{"compound": "tetragonal GdCo₄B₄", "space_group": "P4₂/nmc", "method": "r2SCAN meta-GGA", "net moment [μB/atom]": 1.07}